First-principles data

the CHCO/Cu(111) adsorption system was studied in rev-vdW-DF2, where its net QTAIM charge on the adsorbate equals -0.37 e, its work function change upon adsorption at one adsorbate per 0.9 nm² equals -0.07 eV and its highest harmonic vibrational frequency of the adsorbate equals 2996 cm^-1.
Within r2SCAN+rVV10, the etch step (*C)3SiH + H2O(g) → (*C)3Si(OH) + H2(g) (H2O replacing H) on H-terminated 4H-SiC(0001) (one H per surface Si atom) (0.98 nm² slab model) (remark: on the hexagonally stacked one of this polytype's two terraces) is found to have a ZPE correction to the activation energy from the adsorbed state of -0.05 eV, a ZPE(TS) − ZPE(separated reactants) of -0.03 eV, a ZPE correction to the reactant adsorption energy of 0.01 eV and a ΔZPE of reaction (isolated reactants to isolated products) of -0.16 eV.
Within DFT (r2SCAN), an O atom (bonded to 1 In, 1 Ga and 1 Zn; 2.74 Å from the defect) at an O vacancy (charge 0; the missing O was bonded to 2 In and 1 Zn; nearest metals In at 1.8 Å, In at 1.8 Å, Zn at 2.9 Å, Zn at 3.4 Å and Ga at 3.6 Å) in amorphous-phase InGaZnO4 (remark: not checked against measurements; a learned potential made the glass; with the core hole its sign may differ) is found to have an O 1s binding energy shift without final-state effects, relative to the O average in the defect-free film of -0.72 eV and an O 1s BE shift (initial state only, same atom, defective minus pristine) of 0.23 eV.
an extra Mo atom in organosilicate low-k glass (SiCOH) with one methyl group bonded to each Si (q = 0 e, averaged over the simulation cells) was studied in DFT (r2SCAN) (remark: not checked against measurements; the glass is a bond-switching model; charge or spin leaves the guest in some cells; an electronic state is unsure; a lower path may be missing), where its effective migration barrier over 10 Å, measured from the lowest site equals 2.86 eV.
TS2 for aqueous Si–O hydrolysis of Si(OH)F2-OSiH3 (SiO2 cluster model) by H2O (3 further explicit waters, in pure water, associative path; at this point: H transfer) was studied in ωB97M-V/SMD//B3LYP-D4, where its Wiberg bond order between the central Si and the leaving O equals 0.69, its IAO charge on the central Si atom equals 1.96 e and its leaving O atom charge (IAO) equals -1.02 e.
Within rev-vdW-DF2, the reaction CH3NCCH2* → CH3N* + CH2C* on Ru/Si-terminated CsCl-type RuSi(110) (remark: this method missed its lab check) is found to have a transition-state energy relative to the adsorbed reactant of 0.94 eV and an apparent activation energy relative to the gas-phase reactant of -0.92 eV.
the reaction CH2C(O)CHC(C)O* + O* → CHC(O)CHC(C)O* + OH* on Mo(111) was studied in harmonic transition-state theory on optB88-vdW//rev-vdW-DF2 (remark: the same calculation in rev-vdW-DF2 missed its lab check on barriers), where its log10 k_fwd (s⁻¹ per site, unit coverages) at 200 °C equals -1.2, its log10 k_fwd (s⁻¹ per site, unit coverages) at 300 °C equals 1.3, its log10 k_fwd (s⁻¹ per site, unit coverages) at 400 °C equals 3.1 and its base-10 logarithm of the per-site reverse rate constant in s⁻¹ at 300 °C and unit coverages equals 7.0.
Within PBE0-D3(BJ)//ωB97X-D3(BJ), the gas-phase ion-pair formation e⁻ + Sn(iPr)(NMe2)2 → Sn(NMe2)2⁻ + iPr⁺ + e⁻ (remark: not checked against measurements) is found to have a thermochemical onset at 0 K of 7.51 eV.
Within r2SCAN molecular dynamics, one impact of a neutral 35 eV Ar atom on Cl-terminated Si(100)-(2×1) (one Cl per dimer atom) (incident along the normal, on a line that passes 1.91 Å from Si 1.2 Å below the top and 0.14 Å from Si 2.5 Å below the top, slab at 0 K, depths below the host's highest atom, negative above it) (remark: the slab is thin for this impact; one trajectory, not a mean) is found to have an instantaneous depth of the bombarding particle 31.4 fs into the trajectory of -0.66 Å, an instantaneous depth of the bombarding particle 36.5 fs into the trajectory of -0.01 Å, an instantaneous depth of the bombarding particle 48.7 fs into the trajectory of 1.24 Å, an instantaneous depth of the bombarding particle 89.1 fs into the trajectory of 1.94 Å, an instantaneous depth of the bombarding particle 254.7 fs into the trajectory of 3.21 Å and an instantaneous depth of the bombarding particle 380.7 fs into the trajectory of 4.00 Å.
gaseous ZrCl4(NCMe)⁻ (doublet, in loosely held pieces, anion of: (acetonitrile)tetrachlorozirconium) was studied in ωB97X-D3(BJ), where its vibrational zero-point energy equals 1.378 eV.
A Cr substitutional on Sb in tellurantimony (Sb2Te3) was studied in DD-RSH-CAM (remark: a further charge may be stable; this method missed its lab check), where its highest stable charge state equals 0.00 e and its lowest stable net charge equals -1 e.
An O atom (bonded to 3 Ga; 2.91 Å from the defect) at an O vacancy (charge 0; the missing O was bonded to 2 Ga and 1 Zn; nearest metals Ga at 1.6 Å, Ga at 1.8 Å, Zn at 2.5 Å, Ga at 3.0 Å and Ga at 3.3 Å) in amorphous oxide of Ga and Zn in the atomic ratio 5:1 was studied in LAK on r2SCAN geometries (remark: such values missed their lab check; a learned potential made the glass), where its NQCC C_Q for ¹⁷O equals 4.71 MHz.
the aqueous cleavage of the Si-C bond of Si(OH)3-CH3 (a cluster model of a low-k organosilicate) by HF (3 further explicit waters, etchant at 1 mol/L, associative path) was studied in ωB97M-V/SMD//B3LYP-D4 (remark: this method missed its lab check; the change with temperature is unreliable), where its maximum Gibbs energy rise from the reactants or any minimum to a later transition state at 80 °C equals 171.4 kJ/mol and its log10(k_Eyring/s⁻¹) per bond at 80 °C with 1 mol/L etchant equals -12.5.
Within optB88-vdW//rev-vdW-DF2, CH3CCH* → CH3CC* + H* on Al/Co-terminated CoAl(110) (remark: the same calculation in rev-vdW-DF2 missed its lab check) is found to have a transition-state energy relative to the adsorbed reactant of 1.03 eV and an apparent activation energy relative to the gas-phase reactant of -1.75 eV.
The reaction C2H5O* + H2O → EtOH + OH* at a full inhibitor layer of ethanol (bound by EtOH + OH* → C2H5O* + H2O; 5.4 per nm²) on amorphous Al2O3 surface with an OH density of 7.2 nm⁻² (slab cell with a surface area of 1.11 nm²) was studied in HSE06-D3(BJ)//r2SCAN+rVV10 (remark: r2SCAN+rVV10 missed its lab check on layers' densities and losses; one patch of a glass that a learned potential made; the reference surface relaxed to a lower form; the slab has a lower form), where its E_a from the adsorbed state equals 0.84 eV, its transition-state energy relative to the separated reactants equals 0.11 eV, its energy of the adsorbed products relative to the separated reactants equals -0.05 eV, its overall energy change of reaction from isolated reactants to isolated products equals 0.19 eV and its energy of desorption of the volatile product equals 0.24 eV.
Within ωB97M-V/SMD//B3LYP-D4, Si–Si bond cleavage by aqueous OH⁻ at the (100)-like SiHF-Si edge site of the H-terminated Si10 cage cluster (3 added explicit waters, c(etchant) = 1 mol/L, along the associative path) (remark: this method missed its lab check) is found to have an electronic energy of the reactant complex relative to the isolated reactants of -30.8 kJ/mol, a relative electronic energy of TS1 (Si–O formation and 2 H transfers, separated reactants taken as zero) of -26.2 kJ/mol, a ΔE_elec of the first intermediate (adduct) vs. separated reactants of -103.0 kJ/mol, a ΔE_elec of INT2 (bond broken, new group on the center) vs. separated reactants of -91.5 kJ/mol, an electronic energy ΔE of the third TS (transfer of H) measured from the isolated reactants of -68.1 kJ/mol and an electronic energy of the exit-channel complex relative to the separated-reactant asymptote of -155.6 kJ/mol.
Within ωB97M-V//PBE0-D3(BJ), the gas-phase reaction Al(iPr-amd)(C2H5)2 → Al(iPr-amd)(C2H5) + C2H5 (iPr-amd: N,N'-diisopropylacetamidinate) (remark: not checked against measurements) is found to have an enthalpy change for the reaction at 298 K of 349.8 kJ/mol.
the gas-phase DEA reaction SiF3(NiPr2) + e⁻ → SiF2(NiPr2)⁻ + F was studied in r2SCAN-D4//ωB97X-D3(BJ) (remark: not checked against measurements), where its thermochemical onset at 0 K equals 5.30 eV.
the first intermediate in the aqueous cleavage of the Si-N bond of Si(NHSiH3)2F-NHSiH3 (a cluster model of silicon nitride) by water (helped by NH4⁺) (3 further explicit waters, etchant at 1 mol/L, associative path; at this point: adduct) was studied in ωB97M-V/SMD//B3LYP-D4, where its Wiberg bond order between the central Si and the leaving N equals 0.70, its IAO charge on the central Si atom equals 1.77 e, its leaving N atom charge (IAO) equals -1.17 e and its Si-O WBO (newly formed bond) equals 0.40.
A Si atom (in C6H16NSi; bonded to 2 H and N, and to Co and Si of the surface) of reacted SiH3(NiPr2) (split into C6H16NSi (on Co and Si) and H (on Co and Si)) on bare CoSi2(111), ending in a Si-Co-Si trilayer (coverage 0.91 per nm²) was studied in r2SCAN+rVV10 (remark: other products may be lower), where its Si–H bond length equals 1.49 Å, its Si–N bond length equals 1.85 Å, its interatomic distance of the Si-Co bond (adsorbate to substrate) equals 2.27 Å, its silicon–silicon bond length to the surface equals 2.59 Å and its z − z(top heavy atom of the adsorbate-free surface) equals 1.8 Å.
Within r2SCAN on HSE06 geometries, a N substitutional on O next to a P substitutional on Si in α-quartz SiO2 (P3221) (charge +1, spin 1/2, about C1 symmetry, nucleus: P with 3 O at 1.53 Å and 1 N at 1.62 Å, part of the defect, 1.62 Å from the atom with the most spin) is found to have a site spin magnetisation (Voronoi-cell integration) of 0.004 electrons.
Within r2SCAN+rVV10 with HSE06 band edges, an As substitutional on In in In1 P1 is found to have an E_ZPL (hole capture, initial charge 0) of 0.85 eV, a reorganisation energy λ for hole capture by a centre of charge 0 of 0.20 eV, a mean phonon energy of the q → q + 1 hole-capture transition with q = 0 of 28 meV, a S (Huang–Rhys, lower bound) for h⁺ capture at q = 0 of 6.9, a classical hole capture barrier (q = 0) of 0.54 eV and a luminescence band width at 300 K for capture of a hole by the defect with charge 0 of 0.25 eV.
Within harmonic transition-state theory on r2SCAN+rVV10//rev-vdW-DF2, *CH3C(CH2)(CH3)NH2 → *CH3C(CH)(CH3)NH2 + *H over Rh(111) (remark: the same calculation in rev-vdW-DF2 missed its lab check on barriers; the slab's lower magnetic state isn't used) is found to have a log₁₀ of the forward rate constant k_f (s⁻¹) at 200 °C of 10.8, a log₁₀ of the forward rate constant k_f (s⁻¹) at 300 °C of 11.2, a log₁₀ of the forward rate constant k_f (s⁻¹) at 400 °C of 11.4 and a base-10 logarithm of the per-site reverse rate constant in s⁻¹ at 300 °C and unit coverages of 7.2.
Within r2SCAN+rVV10//rev-vdW-DF2, decomposition of adsorbed RuH(PF3)3 to adsorbed RuH(PF3)2 and adsorbed PF3 on the Ru(0001) surface (remark: the same calculation in rev-vdW-DF2 missed its lab check; an earlier saddle may be higher) is found to have a transition-state energy relative to the adsorbed reactant of 0.34 eV.
Tungsten-on-aluminum-site plus aluminum monovacancy pair in Al5 W1 (P6322) was studied in r2SCAN + transition-state theory with r2SCAN vibrations (remark: this method missed its lab check on diffusion in compounds; a lower path may exist), where its base-10 logarithm of the c-axis defect diffusivity in cm²/s at 300 °C equals -23.0.
Within ωB97M-V//ωB97X-D3(BJ), gaseous AsH(CF3)⁺ (rearranged, cation of: hydrido(trifluoromethyl)arsenic) is found to have a multiplicity of the electronic ground state of 1.
Within transition-state theory on HSE06-D3(BJ)//r2SCAN+rVV10, the reaction Hf(NMe2)4 → Hf(NMe2)3* + NMe2* (Hf(NMe2)4 = tetrakis(dimethylamido)hafnium) at a full inhibitor layer of aniline (bound by aniline + OH* → C6H6N* + H2O; 4.2 per nm²), less one molecule per cell, on Cu2O(100) with 5.6 bridging OH per nm² (a model of copper's native oxide) (1.43 nm² cell, gas at 10 Pa) (remark: not checked against measurements; a product has no bond to the surface, and might desorb; a surface atom is drawn up, over an unknown barrier; from a constrained structure, not a true saddle; the product can fall back, so it assumes a further step that takes 1 s; the top may be a constrained point on the way into the layer; with estimated vibrations) is found to have a log10 of the net rate per site in s⁻¹ at 150 °C, ignoring competing reactions of -24.5, a log10 of the net rate per site in s⁻¹ at 250 °C, ignoring competing reactions of -21.1 and a log10 of the net rate per site in s⁻¹ at 350 °C, ignoring competing reactions of -19.4.
the aqueous AlF2(H2O)-OAl(OH)2(H2O) + F⁻ reaction (Al–O cleavage, Al2O3 cluster model) (3 additional explicit water molecules, 1 M etchant, pathway in which the metal first binds the incoming group) was studied in B3LYP-D4/C-PCM (remark: this method missed its lab check; the metal has fewer neighbors than in many solids, so may react far more easily than its film; the metal may hold too few waters; ωB97M-V's barriers on metals are below measured ones; forms with a further bridge, which can be much lower, were left out), where its free energy rise between the two structures that determine the ωB97M-V barrier (25 °C) equals 37.5 kJ/mol.
Within ωB97M-V//ωB97X-D3(BJ), the gas-phase dissociative ionization e⁻ + WCp → W + Cp⁺ + 2 e⁻ (remark: not checked against measurements; a ground state's spin is unsure; a structure keeps a stray imaginary mode) is found to have a thermochemical onset at 0 K of 11.70 eV.
Within ωB97M-V/SMD//B3LYP-D4, Si-O bond breaking by HF(aq) plus H3O⁺(aq) in SiO2 modeled as a Si(OSiH3)2(OH)-OH cluster (3 more waters included explicitly, 1 mol dm⁻³ etchant with its components already associated, proceeds associatively) (remark: this method missed its lab check) is found to have a ΔG(separated reactants → reactant complex) at 25 °C of 23.9 kJ/mol, a G_rel of the Si–F bond-forming, H-transfer transition state TS1 (25 °C, zero at separated reactants) of 66.5 kJ/mol, a free-energy difference at 25 °C (first intermediate, an adduct, minus separated reactants) of 47.7 kJ/mol, a second-intermediate free energy referenced to the free reactants (adduct, 25 °C) of 34.7 kJ/mol, a Gibbs free energy of the third intermediate (adduct) relative to the separated reactants at 25 °C of 38.0 kJ/mol and a ΔG of adduct intermediate IM4 with respect to the separate reactants at 25 °C of 20.3 kJ/mol.
Within LAK on r2SCAN geometries, a Ga atom (bonded to 4 O at 1.79 to 1.89 Å) in amorphous In-Ga-Zn-O (In:Ga:Zn = 1:1:4) (pristine, quenched model 3) (remark: such values missed their lab check; a learned potential made the glass; the sign means little, as η is near 1) is found to have a nuclear quadrupole coupling constant C_Q of ⁷¹Ga of 11.1 MHz.
the gas-phase dissociation Ir(Me-amd)(cod) → Ir(cod) + Me-amd (Me-amd: N,N'-dimethylacetamidinato, cod: 1,5-cyclooctadiene) was studied in ωB97M-V//ωB97X-D3(BJ) (remark: not checked against measurements), where its BDE at 0 K equals 4.83 eV.